Ba₃Lu₂O₆ in I4/mmm, no. 139 by PET-MAD-S 1.6 (machine-learned potential) -> Hill shear modulus 40.17 GPa, Young's modulus E in the Hill approximation 104.9 GPa, c11 132.9 GPa, c12 87.28 GPa, c13 56.16 GPa, c33 148.6 GPa